| compound | symmetry | case | method | remark | ¹⁷⁷Hf isotropic hyperfine parameter a$_{iso}$ [MHz] | dipolar ¹⁷⁷Hf hyperfine coupling constant T (A∥ = a$_{iso}$ + 2T) [MHz] |
|---|---|---|---|---|---|---|
| HfO2 | Pca21 | Si on Hf's site next to a vacancy of O, charge -3, spin 1/2, on the O site with 3 Hf at a mean 2.10 Å, about C1 symmetry, nucleus: Hf with 6 O at 2.08 to 2.76 Å and 1 Si at 2.59 Å, 2.59 Å from the atom with the most spin | DD-PBE0 on HSE06 geometries | hardly checked against measurements for such a metal; the electron may be partly the host's own; the orbital term is left out, and may be large; the isotropic part lacks core polarization | -33.0 | -5.39 |